Simulation summary

rhombohedral O16 Sr2 Zr7 (R-3), H_i, growth conditions giving the lowest defect formation energy by r²SCAN with HSE06 band edges (remark: further charges may be stable) → defect formation energy of the +1 charge state for EF at the valence band edge -1.92 eV, defect formation energy of the -1 charge state for EF at the valence band edge 5.30 eV
monoclinic ZrO2 (P21/c), N on O's site next to a vacancy of O by r2SCAN (remark: at or just beyond a band edge in HSE06) → charge-state transition level (-/2-) referenced to the VBM 4.38 eV
monoclinic C1 F1 N2 Y1 (P21/m), N_F, in equilibrium with the competing phases the host would decompose into by r²SCAN with HSE06 band edges → defect formation energy of the +2 charge state for EF at the valence band edge 1.70 eV, defect formation energy of the +1 charge state for EF at the valence band edge 1.82 eV, defect formation energy of the 0 charge state for EF at the valence band edge 3.21 eV, defect formation energy of the -1 charge state for EF at the valence band edge 5.63 eV, defect formation energy of the -2 charge state for EF at the valence band edge 8.36 eV
trigonal manganese disulphide (MnS2) (P-3m1) by r²SCAN+rVV10 → E_exf 19.5 meV/Å^2, E_exf 62 meV/atom, ionization potential (IP) of the isolated layer 5.93 eV, depth of the monolayer conduction band minimum below the vacuum level 5.33 eV, layer thickness between outermost atomic planes 2.70 Å
monoclinic Ba2 Ge1 Se4 (P21/m) by r²SCAN+rVV10 → ΔHf -1.60 eV per atom
tetragonal Co1 Ge3 Nd1 (001) (I4mm), terminated by Nd over Ge and, on the other side, terminated by Co over 2 Ge by r2SCAN → average surface energy of the two slab faces 1.48 J/m^2, mean tensile surface stress τ (in-plane average) 0.0 N/m
orthorhombic Al2 O5 Si1 (Pnnm), Mg_Al, on the 4e position, fractional coordinates 0, 0, 0.24 by HSE06 (remark: further charges may be stable) → charge-state transition level (0/-) referenced to the VBM 1.25 eV, charge-state transition level (0/-) under the CBM 5.58 eV
Cd0.1Zn0.9SnAs2 (I-42d), random mixed crystal by r²SCAN+rVV10 → ΔHf -0.24 eV per atom